DFT results

GGA-PBEsol run on CaPdTe in P-6m2 finished: resistivity times mean free path, ρλ (mean over directions) = 43.32 10⁻¹⁶ Ω m², resistivity times mean free path, ρλ (in the basal plane) = 50.14 10⁻¹⁶ Ω m², resistivity times mean free path, ρλ (along c) = 34.06 10⁻¹⁶ Ω m², Poisson's ratio (Hill average) = 0.346, longitudinal speed of sound in a polycrystal = 3.883 km/s, transverse speed of sound in a polycrystal = 1.883 km/s